Simulation summary

We ran HSE06 hybrid DFT on a pair made of a Sr substitutional on Hf and a Ta substitutional on Hf in ferroelectric orthorhombic hafnium(IV) oxide (charge 0, spin 1/2, about C1 symmetry, nucleus: O with 1 O at 2.08 Å and 4 Hf at 2.19 to 2.31 Å, 2.08 Å from the atom with the most spin) (remark: this charge is never the stable one; the electron may be partly the host's own) and found that its net p-electron spin within the atom's projector augmented-wave sphere is 0.305 electrons.
We ran HSE06 hybrid DFT on a pair made of a N substitutional on O and a Cu interstitial defect in alpha-aluminum(III) oxide in R3̄c (charge -1, spin 1/2, about C1 symmetry, nucleus: O with 4 Al at 1.87 to 1.99 Å, 1.91 Å from the atom with the most spin) (remark: this charge is never the stable one) and found that its net p-electron spin within the atom's projector augmented-wave sphere is 0.008 electrons.
When a pair made of a Ga substitutional on Al and a Li substitutional on Al in w-aluminium nitride (charge -1, spin 1/2, about Cs symmetry, nucleus: N with 3 Al at 1.82 to 1.84 Å and 1 Li at 1.95 Å, 3.36 Å from the atom with the most spin) is calculated with HSE06 hybrid DFT, the net p-electron spin within the atom's projector augmented-wave sphere is 0.016 electrons.